r²SCAN predicts that Sr3CaRuN4 [P1] (remark: doubtful: the cell and its end members may not have kept one structure) has an energy of mixing ΔE_mix (reference states: Ca4RuN4 and Sr4RuN4, both in space group P-1) of 8.626 meV atom⁻¹.